At the rev-vdW-DF2 level, the band of the Si-O stretch of OH bonded to Si (mixed with the motion of the slab's own bonds; one mode per cell) at the reacting site after the step O-H* + O-Hf(NEtMe)3* → (O)2Hf(NEtMe)2* + HNEtMe (earlier: Hf(NEtMe)4 binds at O-H and loses NEtMe as HNEtMe) on amorphous SiO2 with 4.1 OH per nm² (1.5 nm² cell) (remark: not checked against measurements; one small patch, and a learned potential made the glass; the product may have lower forms; less sure, as it couples to atoms that were held) shows a surface-normal component of the infrared intensity per cell of 8.8 km/mol.